Simulation summary

| Crystal | Theory | Remark | Allen-Feldman thermal conductivity at 600 K [W m-1 K-1] |
|---|---|---|---|
| amorphous As28Se72 | r²SCAN+rVV10 | a learned potential made the glass; this method failed its lab check; its conductivities tend to be low | 0.142 |
| amorphous In46Ga28Zn20Zr6 oxide | r²SCAN+rVV10 | a learned potential made the glass; this method failed its lab check; its conductivities tend to be low | 0.896 |
| amorphous Si72Ca28 oxynitride with 32% N | r²SCAN+rVV10 | a learned potential made the glass; this method failed its lab check; its conductivities tend to be low | 1.11 |
| a-Hf0.8Al0.2O0.797N0.735 | r²SCAN+rVV10 | a learned potential made the glass; this method failed its lab check; its conductivities tend to be low | 0.943 |